{"compound": "BaAu(001) surface", "space_group": "#62", "system": "BaAu termination above BaAu", "method": "r2SCAN", "work function [eV]": 2.3}
{"compound": "Sc3InS(101) surface", "space_group": "#62", "system": "2 Sc termination above S", "method": "r2SCAN", "work function [eV]": 3.4}
{"compound": "Ti2VC2(001) surface", "space_group": "#12", "system": "V termination above TiC", "method": "r2SCAN", "work function [eV]": 3.3}
{"compound": "Er3CoSi3(001) surface", "space_group": "#12", "system": "Si termination above Er", "method": "r2SCAN", "work function [eV]": 3.2}
{"compound": "AuCu3-type MgPd3(100) surface", "system": "MgPd termination above 2 Pd", "method": "r2SCAN", "work function [eV]": 4.4}
{"compound": "A15 V3Al(110) surface", "system": "half a plane of V termination above 2 Al", "method": "r2SCAN", "work function [eV]": 4.0}
{"compound": "ordered Ba0.0625Sr0.9375(114) surface", "space_group": "#123", "system": "BaSr15 termination above BaSr15", "method": "r2SCAN", "work function [eV]": 2.7}
{"compound": "cubic NiP2(111) surface", "system": "3 P termination above P", "method": "r2SCAN", "work function [eV]": 5.1}